DFT results

When IrSn (P-3m1) is calculated with LDA, the electronic DOS in a window of about ±0.4 eV centered on the Fermi energy is 0.438 states/eV per atom. We ran r²SCAN+D3(BJ)-ATM on a Br atom occupying a C lattice site in Mo2GaC MAX phase (1 out of 8) and found that its electronic DOS in a window of about ±0.4 eV centered on the Fermi energy is 0.509 states/eV per atom. We ran r²SCAN on the (11-20) surface of InGa2N2As (P3m1) (7.1 Å film) and found that its ionization potential is 5.18 eV. When a Sn atom occupying a Ga lattice site in HfPtGa (P-62c) (1 out of 12) is calculated with HSE06, the electronic DOS in a window of about ±0.4 eV centered on the Fermi energy is 0.207 states/eV per atom. We ran HSE06 on the neutral C interstitial in Nb2WMo (P4/mmm) (32-atom supercell, elemental reference states) (remark: doubtful: it includes the strain energy of another functional's geometry) and found that its formation enthalpy is -0.23 eV. When a B atom occupying an Al lattice site (site 1 of 3) in GaAl5As6 (C222) (1 out of 10) is calculated with HSE06, the theoretical largest eigenvalue gap in the neighborhood of the Fermi level is 1.866 eV and the theoretical electronic gap between occupied and empty levels is 1.866 eV. When SrNiIn4 (Cmcm) is calculated with r²SCAN, the volume per atom is 23.5 Å3/atom. When the (11-20) face of Sr2CuO2Br (R-3m) (8.0 Å thick film) is calculated with PBEsol+U+D3, the ionization potential is 3.37 eV. When a (001) film of YPt4Ge (about 14 Å thick (on the ordered crystal's own axes), with Sc for the outermost Y) is calculated with WC, the work function φ is 4.07 eV. We ran PBEsol on a neutral vacant Sc site (14-fold site) in Sc3Ir2Cu (Cmmm) (24-atom supercell) and found that its electronic DOS in a window of about ±0.4 eV centered on the Fermi energy is 0.501 states/eV per atom. When a neutral vacant Sn site in BaSn2O3 (Pnna) (24-atom supercell, elemental reference states) is calculated with LDA (remark: doubtful: it includes the strain energy of another functional's geometry), the formation enthalpy is 3.00 eV. When Sr4Cu4Si3Ge5 (Cm) is calculated with GAM, the electronic DOS in a window of about ±0.4 eV centered on the Fermi energy is 0.352 states/eV per atom. We ran HSE06 on KIBr6 (C2/m) and found that its theoretical largest eigenvalue gap in the neighborhood of the Fermi level is 2.292 eV and its theoretical electronic gap between occupied and empty levels is 2.292 eV. We ran PBEsol on Ga5PSb4 (I-4) and found that its theoretical largest eigenvalue gap in the neighborhood of the Fermi level is 0.303 eV and its theoretical electronic gap between occupied and empty levels is 0.303 eV. When Co4CuAl5 (C2/m) is calculated with PBEsol, the volume per atom is 11.6 Å3/atom. We ran HSE06 on Sc6MoAs2 (P-62m) and found that its electronic DOS in a window of about ±0.4 eV centered on the Fermi energy is 0.414 states/eV per atom.